r²SCAN+rVV10 predicts that the etch step SF4(g) → F (on 2 Zn) + SF3 (on 1 O) (SF4 breaking its S-F bond) on bare WZ ZnO (10$\bar{1}$0) surface (1.34 nm² cell) (remark: the saddle covers only a later part of the step) has a calculated thin-slab band gap including surface states at the transition state of 1.27 eV.
r²SCAN+rVV10 gives the reaction O-H* + O-SiH2(NEt2)* → (O)2SiH2* + HNEt2 (later ligand exchange; following O-H* + SiH2(NEt2)2 → O-SiH2(NEt2)* + HNEt2; the grafted Si is bonded to one O of the surface) on Si(100)-(2×1):OH,H (1 OH + 1 H per dimer, all OH on one side of the row) (1.18 nm² cell) (remark: its k-points omit Γ, so the gap may be too wide) a calculated band gap of the thin slab before the reaction step (surface states included) of 1.54 eV and a calculated band gap of the thin slab at the transition state (surface states included) of 1.50 eV.
HSE06-D3(BJ)//r²SCAN+rVV10 predicts that the etch step (*CH2)(*O)2SiF + H(g) → (*CH2)(*O)SiHF + *O• (H• breaking the Si-O back bond, from the Si side; CH2 in place of one of the site's O neighbours) on hydroxylated (101) face of α-cristobalite (SiO$_{2}$) bearing 4.9 Q³ silanols per nm² (1.63 nm² cell) has a calculated initial thin-slab band gap including surface states of 7.74 eV, a position of the slab's highest filled level prior to reaction, with the vacuum level set to zero of -9.10 eV, an energy of the lowest unoccupied state of the initial slab, referenced to vacuum of -1.35 eV and a calculated thin-slab energy gap with the products still on the surface, taking surface states into account of 2.87 eV.
HSE06-D3(BJ)//r²SCAN+rVV10 predicts that the etch step (*N)SiF3 + HF(g) + NH3(g) → *NH + NH3(g) + SiF4(g) (HF breaking the last Si-N back bond, with NH3 as the proton's relay; once the site has reacted with 2 HF) on amorphous Si$_{3}$N$_{4}$ surface terminated with 4.3 NH$_{2}$ and 4.3 NH per nm² (at the Si that starts bonded to F at 1.57, F at 1.58, F at 1.59 and N at 1.68 Å, whose 1.68 Å bond breaks, 1.16 nm² cell) (remark: its edge-sharing tetrahedra may be unusually reactive; one patch of a glass that a learned potential made; one site of one small amorphous model; the reference surface relaxed to a lower form; the surface is metastable, as it has a lower form) has a calculated thin-slab band gap including surface states after the reaction step and removal of any gaseous product of 4.64 eV, a position of the slab's highest occupied electronic level after the step and loss of any gaseous product (vacuum level set to zero) of -5.45 eV and a slab LUMO energy vs. vacuum after reaction, with any gas-phase product removed of -0.81 eV.
HSE06-D3(BJ)//r²SCAN+rVV10 predicts that the reaction O-H* + ZnCl2 → O-ZnCl* + HCl (first ligand exchange) on hydroxylated m-HfO$_{2}$($\bar{1}$11) surface with 2.3 nm⁻² terminal and 2.3 nm⁻² bridging OH (1.31 nm² cell) has a calculated band gap of the thin slab before the reaction step (surface states included) of 5.93 eV, an ε$_{HOMO}$ of the starting slab relative to the vacuum level of -7.75 eV, an E$_{LUMO}$ of the slab vs. vacuum (before the step) of -1.82 eV, a calculated band gap of the thin slab at the transition state (surface states included) of 5.33 eV, a calculated thin-slab band gap including surface states after the reaction and removal of any gaseous product of 5.33 eV and a top of the slab's occupied states referenced to vacuum after the step once any gaseous product has left of -7.26 eV.
r²SCAN+rVV10 gives the reaction GeCl3* + H* → GeCl2* + HCl(g) (elimination from an adsorbed fragment; the group's Cl leaves with the other site's H, and its Ge atom bonds to that site) at two bonded surface atoms (Ge-GeCl3 and Ge-H) on (110)-oriented Si with an otherwise H-saturated surface (1.25 nm² cell) (remark: its k-points omit Γ, so the gap may be too wide; the saddle may be that of another motion) a calculated band gap of the thin slab at the transition state (surface states included) of 0.96 eV.
HSE06-D3(BJ)//r²SCAN+rVV10 gives the etch step HCl(g) → Cl (on 1 Al) + H (on 1 O), with the surface's O-Al and O-Al parted (HCl splitting its H-Cl bond, starting over Al and O) on amorphous Al$_{2}$O$_{3}$ slab carrying 7.2 F atoms per nm² of surface (1.11 nm² cell) (remark: a surface atom is also pulled from its site; one patch of a glass that a learned potential made; the surface is metastable, as it has a lower form) a calculated thin-slab energy gap with the products still on the surface, taking surface states into account of 5.51 eV.
HSE06-D3(BJ)//r²SCAN+rVV10 predicts that the etch step *InF4 + *O + HF(g) + H2O(g) → *InF4-F + *O-H + H2O(g) (HF splitting its H-F bond over InF4 and O, with H2O as the proton's relay) on fluorinated bixbyite In$_{2}$O$_{3}$(111) (F: 10.1 nm⁻²) (1.78 nm² cell) (remark: one edge is a state of the slab's back; the surface has many forms, and lower ones may exist) has a calculated initial thin-slab band gap including surface states of 2.50 eV, a position of the slab's highest filled level prior to reaction, with the vacuum level set to zero of -8.45 eV and an energy of the lowest unoccupied state of the initial slab, referenced to vacuum of -5.96 eV.
r²SCAN+rVV10 predicts that the etch step *Ga + *NH + HCl(g) + H2O(g) → *Ga-Cl + *NH-H + H2O(g) (HCl splitting its H-Cl bond over Ga and NH, with H2O as the proton's relay) on GaN(10-10), with one F on each top Ga and one H on each top N (0.99 nm² cell) has a calculated initial thin-slab band gap including surface states of 2.89 eV and a calculated thin-slab band gap including surface states at the transition state of 2.90 eV.